DFT results

Formula	Symmetry	Case	Theory	Volume [Å³ per atom]
ZrPt2Cu	I4/mmm	-	r2SCAN	15.7
VPd2Au	P4/mmm	-0.75% uniaxial strain along [100]	HISS+SOC	15.0
inverse spinel MgGa2O4	Imma	-	r2SCAN	10.1
Cd2SrAs2	P-3m1	-	SOGGA	24.8
Au3SbSeTe3	R3m	-	optB88-vdW	27.8
Al3Au4Sn	Im-3m	-	PET-OMat-S (machine-learned potential)	18.3
TiV4W	F-43m	+1% biaxial strain in the (001) plane	PBEsol	14.1
BaLa3Pd	I4mm	-	PET-OMat-S (machine-learned potential)	40.1